Relaxed structures from a DFT study of interstitial H near the interface of amorphous Al2O3 on monolayer MoS2

They can include metastable forms and reference structures, such as a clean host or a free molecule. Learned potentials proposed many of the starting structures, and made any amorphous part.

A periodic cell (Al60H9Mo16O94S32, charge +1), relaxed in r2SCAN+rVV10:
211
Lattice="12.6898 0 0 0 10.9897 0 0 0 19.6064" pbc="T T T"
S 3.455 1.699 1.491
S 6.613 1.699 1.479
S 9.785 1.698 1.482
S 1.851 4.443 1.513
S 5.024 4.445 1.486
S 8.194 4.446 1.471
S 11.382 4.444 1.474
S 0.281 7.195 1.469
S 3.453 7.185 1.489
S 6.607 7.192 1.488
S 9.776 7.202 1.469
S 1.887 9.93 1.51
S 5.033 9.934 1.493
S 8.196 9.94 1.479
S 11.356 9.944 1.488
S 0.253 1.713 1.551
Mo 1.868 0.787 3.049
Mo 5.036 0.781 3.046
Mo 8.196 0.782 3.036
Mo 6.615 3.53 3.041
Mo 9.785 3.541 3.031
Mo 1.862 6.279 3.045
Mo 8.198 6.273 3.031
Mo 11.372 6.284 3.013
Mo 0.258 9.025 3.032
Mo 6.622 9.023 3.048
Mo 9.783 9.032 3.041
Mo 11.364 0.778 3.055
Mo 0.266 3.548 3.077
Mo 3.447 3.528 3.056
Mo 5.031 6.268 3.053
Mo 3.461 9.009 3.057
S 0.27 1.7 4.617
S 3.457 1.69 4.599
S 6.619 1.699 4.602
S 9.776 1.711 4.589
S 5.035 4.436 4.612
S 8.202 4.447 4.596
S 1.863 4.459 4.619
S 11.356 4.477 4.582
S 0.263 7.195 4.587
S 3.447 7.181 4.615
S 6.623 7.188 4.605
S 9.784 7.197 4.578
S 1.849 9.926 4.57
S 5.04 9.941 4.611
S 8.203 9.945 4.605
S 11.371 9.939 4.601
H 11.46 6.513 6.585
H 2.038 10.629 6.573
H 8.225 7.176 6.823
H 9.082 1.812 7.024
H 3.265 2.368 7.278
O 2.295 2.669 7.335
O 11.478 3.434 7.295
O 2.358 10.919 7.444
O 11.291 6.336 7.523
O 10.706 9.068 7.621
O 12.435 0.609 7.842
O 4.764 2.053 7.774
O 8.452 7.028 7.753
O 9.498 1.576 7.859
O 0.896 8.842 7.862
O 6.676 4.583 8.041
O 1.081 5.42 8.043
Al 11.278 1.959 8.134
O 3.891 4.806 8.113
Al 12.065 4.783 8.148
Al 1.413 1.334 8.209
Al 10.137 7.593 8.238
Al 12.13 9.823 8.224
Al 5.291 3.61 8.414
O 2.918 7.606 8.409
Al 2.228 4.074 8.478
Al 1.156 7.181 8.454
Al 2.691 9.448 8.496
O 4.61 9.905 8.459
O 5.706 7.162 8.622
Al 5.214 0.638 8.7
Al 7.17 6.083 8.661
Al 4.109 6.394 8.822
O 6.885 1.069 9.116
O 0.588 2.842 9.179
Al 8.593 1.385 9.406
Al 5.613 8.751 9.411
O 2.421 1.133 9.657
O 10.95 1.929 9.905
O 11.614 4.855 9.85
O 10.169 7.231 9.917
O 0.3 7.312 9.982
O 12.092 9.886 10.002
O 9.43 0.032 10.18
O 5.306 3.391 10.211
O 2.681 3.804 10.165
O 2.234 9.683 10.243
O 6.983 9.346 10.277
O 7.675 6.191 10.352
O 4.917 0.57 10.509
Al 1.679 2.416 10.648
O 8.077 2.561 10.646
O 3.8 6.158 10.561
Al 11.82 3.286 10.683
Al 11.283 0.279 10.809
Al 11.597 6.42 10.791
Al 6.256 1.928 10.885
O 4.727 8.578 10.921
Al 0.654 8.87 10.928
Al 3.191 0.186 10.977
Al 4.06 4.442 11.145
Al 8.317 10.104 11.144
O 0.217 0.928 11.37
Al 8.995 7.159 11.374
Al 3.516 7.553 11.674
O 0.543 3.254 11.831
Al 6.902 5.612 11.824
Al 5.699 9.949 11.799
O 9.259 8.84 11.899
O 7.119 0.176 12.028
O 10.607 3.539 12.028
O 2.669 1.687 12.135
Al 8.889 3.123 12.078
O 10.305 6.227 12.116
O 1.839 7.927 12.122
O 12.642 5.709 12.242
O 5.381 4.963 12.322
O 12.128 8.41 12.307
O 3.98 10.374 12.441
O 10.711 10.843 12.503
O 5.927 2.282 12.65
O 7.767 4.314 12.707
O 2.938 4.376 12.656
O 7.803 6.8 12.78
Al 0.81 1.544 12.906
Al 1.066 4.433 13.101
Al 10.998 4.939 13.114
Al 0.546 7.165 13.141
Al 10.665 9.137 13.102
O 8.878 1.806 13.219
O 6.268 9.015 13.228
O 4.08 7.127 13.35
Al 3.267 2.704 13.64
Al 10.378 1.058 13.717
Al 7.142 1.248 13.654
Al 6.143 3.817 13.725
O 1.474 0.033 13.78
Al 3.21 10.816 13.901
Al 3.455 5.587 14.045
O 12.06 1.557 14.078
O 1.532 2.857 14.136
Al 8.165 5.733 14.148
O 1.628 5.882 14.145
Al 4.979 8.382 14.216
O 12.243 4.355 14.309
O 9.695 4.808 14.333
O 4.391 3.883 14.517
O 9.524 8.641 14.512
O 3.793 1.29 14.684
O 12.174 7.153 14.661
O 6.611 5.254 14.838
Al 7.553 9.139 14.798
O 11.772 9.739 14.85
O 7.011 10.902 14.836
O 6.937 2.617 14.852
O 3.712 9.482 14.956
Al 0.31 10.951 15.086
O 9.844 0.431 15.226
Al 12.65 2.835 15.39
O 6.094 8.24 15.547
Al 0.117 5.65 15.677
O 3.705 5.872 15.84
O 8.515 6.571 15.762
Al 10.169 7.147 15.801
Al 12.608 8.373 15.982
Al 9.97 4.357 16.062
Al 10.084 9.809 16.057
O 0.558 1.291 16.25
O 10.865 2.827 16.233
O 1.192 9.64 16.207
Al 4.475 4.333 16.292
Al 4.139 1.433 16.44
O 11.07 5.691 16.411
O 0.736 4.121 16.482
Al 2.931 9.523 16.535
O 8.309 9.625 16.469
Al 7.085 2.754 16.62
Al 7.15 5.51 16.634
O 1.033 7.008 16.629
Al 7.126 0.021 16.683
Al 9.913 1.406 16.693
O 3.408 3.006 16.847
O 8.4 4.134 16.81
O 10.979 8.371 16.779
O 5.795 1.316 16.913
O 5.968 4.087 17.084
Al 2.701 6.617 17.139
O 3.059 0.196 17.226
O 8.226 1.44 17.165
Al 5.633 8.08 17.238
O 3.695 8.145 17.355
O 10.641 0.007 17.487
Al 2.017 3.818 17.636
Al 1.401 0.778 17.683
O 6.378 6.646 17.721
O 6.011 9.791 17.733
H 11.415 10.874 18.071
O 2.685 5.281 18.224
H 5.488 10.235 18.411
O 1.544 2.355 18.562
O 0.372 10.829 18.702
H 0.534 9.915 18.938
H 0.979 2.369 19.358

A periodic cell (Al60H9Mo16O94S32, net moment 1 μB), relaxed in r2SCAN+rVV10:
211
Lattice="12.6898 0 0 0 10.9897 0 0 0 19.6064" pbc="T T T"
S 3.586 1.746 1.505
S 6.747 1.748 1.503
S 9.915 1.747 1.51
S 1.984 4.49 1.516
S 5.163 4.492 1.505
S 8.329 4.495 1.497
S 11.509 4.494 1.497
S 0.408 7.245 1.49
S 3.589 7.229 1.503
S 6.746 7.239 1.513
S 9.906 7.251 1.502
S 2.008 9.98 1.531
S 5.173 9.983 1.508
S 8.329 9.986 1.509
S 11.474 9.987 1.523
S 0.374 1.752 1.583
Mo 11.505 6.333 3.036
Mo 2.003 0.837 3.067
Mo 5.165 0.827 3.06
Mo 8.326 0.83 3.059
Mo 11.483 0.817 3.082
Mo 0.399 3.601 3.087
Mo 3.577 3.576 3.063
Mo 6.749 3.58 3.061
Mo 9.914 3.59 3.055
Mo 1.991 6.325 3.055
Mo 5.166 6.314 3.068
Mo 8.329 6.317 3.057
Mo 0.379 9.066 3.057
Mo 3.6 9.054 3.062
Mo 6.752 9.07 3.069
Mo 9.91 9.077 3.074
S 0.402 1.748 4.627
S 3.589 1.742 4.609
S 6.746 1.748 4.619
S 9.908 1.762 4.607
S 1.998 4.508 4.622
S 5.165 4.483 4.621
S 8.334 4.493 4.618
S 11.495 4.526 4.596
S 0.401 7.237 4.606
S 3.579 7.23 4.62
S 6.753 7.235 4.624
S 9.917 7.238 4.606
S 1.988 9.969 4.578
S 5.168 9.989 4.622
S 8.329 9.993 4.628
S 11.501 9.981 4.629
H 11.367 6.201 6.629
H 2.056 10.695 6.569
H 8.242 7.148 6.817
H 8.854 1.482 6.919
H 3.218 2.325 7.279
O 2.259 2.659 7.346
O 11.448 3.381 7.261
O 2.277 10.946 7.484
O 11.328 6.207 7.599
O 9.344 1.456 7.746
O 8.47 6.985 7.746
O 10.692 8.999 7.673
O 12.336 0.594 7.837
O 4.741 2.066 7.781
O 0.858 8.83 7.889
Al 11.089 1.889 7.991
O 6.71 4.573 8.039
O 3.949 4.837 8.037
O 1.091 5.38 8.054
Al 1.295 1.362 8.221
Al 10.169 7.488 8.24
Al 12.092 9.807 8.242
Al 12.124 4.595 8.259
Al 5.324 3.611 8.398
Al 2.322 4.121 8.379
Al 1.098 7.147 8.435
O 2.875 7.596 8.406
O 4.572 9.918 8.427
Al 2.622 9.444 8.486
O 5.705 7.174 8.586
Al 5.208 0.643 8.681
Al 7.17 6.082 8.653
Al 4.109 6.415 8.785
O 6.869 1.083 9.134
O 0.51 2.856 9.192
Al 8.612 1.407 9.412
Al 5.572 8.761 9.368
O 2.268 1.146 9.69
O 10.69 1.92 9.749
O 11.589 4.709 9.93
O 10.157 7.144 9.927
O 0.24 7.264 9.973
O 12.07 9.91 10.038
O 2.731 3.851 10.072
O 5.322 3.422 10.204
O 2.172 9.687 10.238
O 9.343 10.96 10.178
O 6.919 9.347 10.267
O 7.631 6.186 10.359
O 4.847 0.607 10.469
O 3.822 6.159 10.527
Al 1.715 2.554 10.613
O 8.044 2.549 10.666
Al 11.801 3.029 10.708
Al 11.092 0.232 10.781
Al 11.568 6.291 10.786
Al 3.132 0.203 10.943
Al 6.234 1.921 10.877
O 4.664 8.596 10.864
Al 0.598 8.816 10.921
Al 4.079 4.455 11.128
Al 8.242 10.062 11.162
O 12.488 1.218 11.352
Al 8.983 7.107 11.372
Al 3.482 7.554 11.626
O 0.589 3.319 11.817
Al 6.875 5.596 11.837
Al 5.634 9.938 11.773
O 9.22 8.795 11.882
O 7.047 0.17 12.014
O 2.58 1.688 12.094
Al 8.857 3.1 12.098
O 10.599 3.42 12.075
O 10.266 6.141 12.118
O 1.804 7.897 12.084
O 12.613 5.705 12.27
O 12.108 8.413 12.338
O 5.346 4.971 12.356
O 3.924 10.381 12.393
O 10.612 10.803 12.514
O 5.861 2.28 12.646
O 2.939 4.346 12.612
O 7.733 4.293 12.709
O 7.788 6.777 12.789
Al 0.72 1.612 12.851
Al 1.066 4.452 13.112
Al 10.978 4.865 13.114
Al 0.532 7.155 13.15
Al 10.621 9.107 13.107
O 8.808 1.773 13.224
O 6.227 9.002 13.19
O 4.066 7.133 13.274
Al 7.077 1.232 13.648
Al 3.23 2.7 13.638
O 1.381 0.033 13.656
Al 10.325 1.051 13.712
Al 6.076 3.802 13.762
Al 3.126 10.786 13.844
Al 3.507 5.568 13.987
O 12.01 1.555 14.081
O 1.494 2.853 14.132
Al 8.149 5.688 14.141
O 1.658 5.872 14.126
Al 4.952 8.356 14.188
O 12.23 4.35 14.33
O 9.667 4.743 14.336
O 9.486 8.601 14.509
O 3.74 1.247 14.626
O 4.318 3.882 14.556
O 12.195 7.142 14.681
O 6.591 5.233 14.823
Al 7.528 9.121 14.786
O 6.979 10.877 14.823
O 6.875 2.588 14.852
O 3.678 9.465 14.898
O 11.705 9.737 14.854
Al 0.271 10.937 15.025
O 9.803 0.435 15.231
Al 12.607 2.813 15.397
O 6.07 8.236 15.521
Al 0.066 5.632 15.701
O 3.795 5.994 15.722
O 8.481 6.525 15.765
Al 10.107 7.141 15.833
Al 12.585 8.358 15.991
Al 10.069 9.809 16.048
Al 9.912 4.339 16.077
O 1.195 9.592 16.056
O 0.54 1.254 16.223
O 10.828 2.817 16.257
Al 4.116 1.388 16.375
Al 4.302 4.401 16.446
O 11.02 5.68 16.411
O 0.681 4.101 16.516
Al 2.906 9.509 16.485
O 8.29 9.605 16.452
Al 7.008 2.729 16.621
Al 7.075 5.47 16.614
Al 9.871 1.393 16.709
O 1.019 6.96 16.667
Al 7.1 10.987 16.675
O 3.33 2.903 16.783
O 8.332 4.103 16.809
O 10.952 8.358 16.779
O 5.756 1.278 16.89
Al 2.732 6.628 17.012
O 5.878 4.065 17.057
O 3.035 0.161 17.177
O 8.179 1.423 17.165
Al 5.607 8.066 17.213
O 3.673 8.151 17.324
O 10.61 10.979 17.484
Al 1.992 3.727 17.599
Al 1.394 0.754 17.66
O 6.321 6.621 17.695
O 5.997 9.765 17.722
O 2.967 5.134 17.898
H 11.379 10.811 18.065
H 5.513 10.186 18.444
O 0.376 10.685 18.545
O 1.526 2.313 18.568
H 0.643 10.172 19.311
H 0.99 2.303 19.392

A periodic cell (Al60H9Mo16O94S32, charge -1), relaxed in r2SCAN+rVV10:
211
Lattice="12.6898 0 0 0 10.9897 0 0 0 19.6064" pbc="T T T"
S 9.908 1.64 1.446
S 0.424 1.643 1.529
S 3.605 1.618 1.496
S 6.766 1.616 1.491
S 2.013 4.369 1.506
S 5.182 4.37 1.492
S 8.344 4.373 1.476
S 11.535 4.372 1.473
S 0.427 7.127 1.489
S 3.613 7.114 1.49
S 6.772 7.121 1.506
S 9.935 7.138 1.512
S 11.501 9.834 1.532
S 2.017 9.852 1.53
S 5.195 9.858 1.511
S 8.369 9.853 1.518
Mo 11.501 0.73 2.947
Mo 8.361 0.714 3.044
Mo 6.769 3.45 3.048
Mo 9.937 3.458 3.026
Mo 2.025 6.196 3.041
Mo 8.351 6.184 3.049
Mo 11.532 6.191 3.036
Mo 2.013 0.719 3.056
Mo 5.186 0.709 3.058
Mo 0.424 3.469 3.062
Mo 3.6 3.45 3.056
Mo 5.186 6.194 3.059
Mo 0.391 8.921 3.096
Mo 3.613 8.928 3.062
Mo 6.782 8.945 3.072
Mo 9.963 8.938 3.124
S 0.38 1.597 4.592
S 3.598 1.62 4.607
S 6.779 1.624 4.611
S 9.968 1.605 4.578
S 8.36 4.348 4.608
S 2.016 4.374 4.615
S 5.186 4.359 4.613
S 11.517 4.377 4.579
S 0.437 7.073 4.609
S 3.602 7.101 4.619
S 6.776 7.104 4.621
S 9.94 7.071 4.616
S 2.013 9.853 4.585
S 5.188 9.865 4.62
S 8.349 9.882 4.636
S 11.542 9.638 4.86
H 11.569 8.525 5.704
H 2.011 10.685 6.559
H 8.362 6.967 6.769
H 9.015 1.797 6.985
H 3.197 2.355 7.291
O 11.373 3.543 7.341
O 2.232 2.664 7.361
O 2.273 10.936 7.461
O 11.648 6.615 7.711
O 8.524 6.917 7.724
O 10.535 9.183 7.716
O 12.336 0.671 7.85
O 9.429 1.623 7.837
O 4.717 2.071 7.785
O 0.741 8.926 7.874
O 6.647 4.591 8.024
Al 11.2 2.041 8.127
O 3.858 4.824 8.101
Al 12.002 4.918 8.123
O 1.071 5.374 8.064
Al 1.327 1.346 8.228
Al 10.224 7.575 8.211
Al 11.995 9.909 8.25
Al 0.769 7.172 8.303
O 2.727 7.606 8.321
Al 5.251 3.638 8.398
O 4.551 9.923 8.437
Al 2.204 4.091 8.464
Al 2.514 9.409 8.465
Al 7.127 6.108 8.614
O 5.621 7.17 8.587
Al 5.163 0.642 8.687
Al 3.963 6.449 8.76
O 6.834 1.098 9.127
O 0.504 2.804 9.227
Al 8.554 1.429 9.395
Al 5.535 8.762 9.372
O 2.35 1.133 9.669
O 10.836 1.965 9.895
O 11.579 4.857 9.862
O 10.112 7.248 9.918
O 0.247 7.339 10.016
O 12.024 9.935 10.033
O 9.364 0.064 10.178
O 5.267 3.426 10.199
O 2.647 3.801 10.151
O 6.902 9.373 10.25
O 2.166 9.681 10.241
O 7.605 6.23 10.32
O 4.863 0.58 10.502
O 3.717 6.195 10.524
Al 1.636 2.434 10.65
O 8.028 2.6 10.636
Al 11.804 3.278 10.651
Al 11.197 0.324 10.812
Al 11.541 6.423 10.762
Al 3.134 0.177 10.949
Al 6.21 1.956 10.859
O 4.661 8.601 10.895
Al 0.585 8.876 10.917
Al 4.01 4.485 11.111
Al 8.242 10.124 11.106
Al 8.948 7.176 11.334
O 0.109 0.999 11.384
Al 3.434 7.588 11.639
O 0.515 3.294 11.838
Al 6.849 5.641 11.791
Al 5.638 9.98 11.753
O 9.185 8.864 11.866
O 7.064 0.207 12.004
O 10.58 3.543 12.025
O 2.616 1.705 12.136
Al 8.857 3.152 12.059
O 10.245 6.243 12.113
O 1.775 7.965 12.147
O 5.329 5 12.3
O 12.581 5.739 12.261
O 12.068 8.456 12.335
O 3.918 10.383 12.422
O 10.638 10.873 12.509
O 5.877 2.313 12.629
O 2.889 4.416 12.641
O 7.723 4.344 12.679
O 7.752 6.826 12.751
Al 0.75 1.59 12.906
Al 1.019 4.471 13.101
Al 10.962 4.951 13.095
Al 0.475 7.203 13.147
Al 10.575 9.162 13.056
O 8.828 1.838 13.205
O 6.223 9.052 13.188
O 4.029 7.164 13.317
Al 7.093 1.277 13.625
Al 3.22 2.738 13.62
Al 10.327 1.094 13.721
Al 6.095 3.847 13.7
O 1.417 0.069 13.762
Al 3.155 10.85 13.875
Al 3.41 5.627 14.017
O 12.009 1.592 14.087
O 1.492 2.89 14.14
Al 8.133 5.75 14.107
O 1.577 5.915 14.149
Al 4.934 8.422 14.174
O 12.2 4.378 14.317
O 9.655 4.808 14.315
O 4.347 3.917 14.496
O 9.47 8.682 14.479
O 3.753 1.32 14.656
O 12.106 7.178 14.68
O 6.889 2.646 14.828
O 6.578 5.281 14.805
Al 7.513 9.171 14.766
O 6.966 10.933 14.81
O 3.689 9.528 14.932
O 11.709 9.783 14.899
Al 0.279 10.964 15.088
O 9.787 0.471 15.227
Al 12.609 2.855 15.396
O 6.052 8.272 15.507
Al 0.071 5.668 15.68
O 8.489 6.592 15.719
O 3.674 5.918 15.804
Al 10.149 7.158 15.771
Al 9.927 4.371 16.046
Al 12.559 8.402 16.004
Al 10.049 9.834 16.036
O 1.183 9.631 16.123
O 10.823 2.845 16.244
O 0.523 1.306 16.252
Al 4.419 4.372 16.277
Al 4.1 1.46 16.411
O 11.025 5.698 16.409
O 8.265 9.653 16.44
O 0.695 4.14 16.49
Al 2.901 9.554 16.51
Al 7.037 2.779 16.596
Al 7.111 5.535 16.594
O 0.983 7.021 16.635
Al 7.085 0.048 16.658
Al 9.872 1.423 16.705
O 3.366 3.03 16.812
O 8.352 4.157 16.785
O 10.915 8.381 16.774
O 5.755 1.345 16.883
O 5.921 4.118 17.048
Al 2.665 6.65 17.111
O 3.023 0.225 17.194
O 8.178 1.468 17.154
Al 5.593 8.106 17.2
O 3.661 8.172 17.322
O 10.596 0.017 17.482
Al 1.99 3.839 17.631
Al 1.378 0.813 17.688
O 6.342 6.674 17.674
O 5.964 9.815 17.698
H 11.36 10.842 18.07
O 2.699 5.298 18.171
H 5.514 10.219 18.45
O 1.545 2.379 18.556
O 0.359 10.753 18.581
H 0.617 10.202 19.323
H 1.067 2.36 19.416

A periodic cell (Al60H9Mo16O94S32, charge -1), relaxed in r2SCAN+rVV10:
211
Lattice="12.6898 0 0 0 10.9897 0 0 0 19.6064" pbc="T T T"
S 3.589 1.624 1.409
S 5.201 4.433 1.401
S 6.759 1.664 1.452
S 9.926 1.679 1.485
S 1.952 4.435 1.501
S 8.346 4.43 1.454
S 11.524 4.428 1.493
S 3.566 7.144 1.481
S 0.408 7.165 1.485
S 6.747 7.17 1.471
S 9.913 7.186 1.475
S 2.005 9.898 1.494
S 5.166 9.887 1.468
S 8.335 9.913 1.478
S 11.475 9.931 1.506
S 0.376 1.703 1.576
Mo 3.613 3.483 2.882
Mo 5.162 0.747 3.001
Mo 2.017 0.763 3.025
Mo 8.329 0.758 3.027
Mo 6.749 3.51 2.997
Mo 9.91 3.521 3.031
Mo 5.166 6.225 3.015
Mo 8.33 6.254 3.024
Mo 11.494 6.271 3.032
Mo 0.384 9.007 3.031
Mo 3.587 8.975 3.034
Mo 6.753 8.996 3.035
Mo 11.486 0.762 3.072
Mo 0.399 3.557 3.116
Mo 1.968 6.24 3.083
Mo 9.908 9.008 3.053
S 3.588 1.723 4.535
S 5.116 4.384 4.541
S 0.419 1.667 4.618
S 6.733 1.682 4.563
S 9.896 1.695 4.597
S 8.31 4.423 4.584
S 11.464 4.468 4.597
S 0.379 7.195 4.601
S 3.598 7.153 4.599
S 6.738 7.153 4.583
S 9.904 7.173 4.595
S 1.992 9.907 4.554
S 5.161 9.922 4.584
S 8.321 9.925 4.604
S 11.5 9.916 4.614
S 1.828 4.536 4.833
H 0.864 5.09 5.695
H 2.017 10.67 6.561
H 8.37 6.945 6.774
H 9.03 1.834 7.017
H 3.193 2.344 7.285
O 11.394 3.524 7.346
O 2.229 2.65 7.369
O 2.283 10.918 7.462
O 11.662 6.589 7.72
O 8.534 6.891 7.728
O 10.549 9.155 7.688
O 12.344 0.652 7.844
O 4.72 2.056 7.794
O 9.447 1.623 7.859
O 0.756 8.905 7.877
O 6.658 4.568 8.027
O 3.866 4.802 8.111
Al 12.01 4.897 8.147
O 1.083 5.352 8.098
Al 1.333 1.323 8.235
Al 11.226 2.03 8.154
Al 10.238 7.557 8.208
Al 12.001 9.883 8.231
Al 0.776 7.155 8.315
O 2.739 7.585 8.326
Al 5.263 3.618 8.407
O 4.565 9.908 8.433
Al 2.22 4.069 8.484
Al 2.524 9.389 8.466
Al 7.136 6.084 8.621
O 5.633 7.15 8.586
Al 5.172 0.627 8.693
Al 3.976 6.429 8.766
O 6.843 1.083 9.132
O 0.499 2.775 9.239
Al 8.561 1.413 9.409
Al 5.549 8.746 9.365
O 2.352 1.111 9.675
O 10.848 1.944 9.918
O 11.58 4.837 9.881
O 10.114 7.229 9.919
O 0.25 7.322 10.024
O 12.028 9.915 10.023
O 9.37 0.044 10.186
O 5.282 3.415 10.212
O 2.653 3.766 10.164
O 2.173 9.661 10.241
O 7.602 6.201 10.332
O 6.912 9.355 10.251
O 4.867 0.568 10.506
O 3.726 6.169 10.527
Al 1.634 2.404 10.665
O 8.033 2.579 10.652
Al 11.804 3.262 10.677
Al 11.206 0.298 10.82
Al 11.545 6.411 10.775
Al 6.213 1.937 10.877
O 4.67 8.584 10.881
Al 0.589 8.862 10.919
Al 3.139 0.157 10.954
Al 4.014 4.458 11.122
Al 8.245 10.107 11.112
Al 8.946 7.151 11.338
O 0.119 0.964 11.402
Al 3.44 7.578 11.626
Al 6.843 5.613 11.808
Al 5.642 9.954 11.757
O 0.517 3.269 11.854
O 9.182 8.841 11.872
O 7.062 0.192 12.007
O 10.581 3.527 12.044
Al 8.856 3.135 12.077
O 10.252 6.23 12.124
O 1.783 7.952 12.143
O 2.614 1.675 12.15
O 5.318 4.98 12.333
O 12.59 5.72 12.276
O 12.074 8.433 12.342
O 3.921 10.351 12.417
O 10.644 10.843 12.52
O 5.87 2.297 12.648
O 2.901 4.374 12.64
O 7.721 4.322 12.692
O 7.754 6.804 12.756
Al 0.761 1.563 12.922
Al 1.038 4.449 13.115
Al 10.97 4.938 13.108
Al 10.574 9.127 13.052
O 8.83 1.815 13.216
Al 0.503 7.183 13.155
O 6.229 9.033 13.195
O 4.046 7.153 13.28
Al 7.091 1.262 13.637
Al 3.23 2.721 13.649
Al 10.331 1.07 13.727
Al 6.07 3.83 13.749
O 1.422 0.042 13.784
Al 3.161 10.818 13.871
Al 3.472 5.596 13.992
O 12.012 1.571 14.1
Al 8.136 5.729 14.113
O 1.494 2.865 14.158
O 1.616 5.883 14.152
Al 4.943 8.382 14.178
O 12.21 4.366 14.333
O 9.658 4.791 14.324
O 9.491 8.645 14.491
O 3.776 1.281 14.645
O 4.318 3.912 14.557
O 12.164 7.169 14.696
O 6.885 2.622 14.844
O 6.586 5.265 14.807
Al 7.517 9.154 14.771
O 6.977 10.914 14.818
O 3.693 9.494 14.932
O 11.717 9.77 14.937
Al 0.288 10.946 15.11
O 9.791 0.456 15.237
Al 12.603 2.837 15.404
O 6.065 8.258 15.513
Al 0.073 5.651 15.689
O 3.775 6.019 15.727
O 8.479 6.568 15.736
Al 10.123 7.154 15.804
Al 12.57 8.38 16.023
Al 10.069 9.823 16.047
Al 9.911 4.363 16.059
O 1.196 9.603 16.146
O 0.531 1.293 16.269
O 10.818 2.838 16.254
Al 4.12 1.424 16.393
Al 4.302 4.43 16.438
O 11.02 5.692 16.409
O 8.283 9.632 16.443
O 0.679 4.125 16.521
Al 2.916 9.539 16.513
Al 7.011 2.764 16.612
Al 7.08 5.507 16.593
Al 7.102 0.029 16.667
Al 9.868 1.414 16.711
O 1.009 6.978 16.675
O 3.33 2.937 16.795
O 8.332 4.139 16.797
O 10.925 8.362 16.797
O 5.763 1.314 16.898
O 5.88 4.1 17.046
Al 2.724 6.656 17.025
O 3.04 0.198 17.2
O 8.178 1.457 17.165
Al 5.609 8.093 17.205
O 3.678 8.171 17.343
O 10.597 0.011 17.497
Al 1.989 3.765 17.61
Al 1.401 0.794 17.695
O 6.332 6.651 17.685
O 5.991 9.795 17.711
O 2.965 5.168 17.914
H 11.369 10.845 18.076
H 5.516 10.209 18.442
O 1.535 2.357 18.59
O 0.362 10.754 18.589
H 0.637 10.172 19.3
H 0.994 2.353 19.41
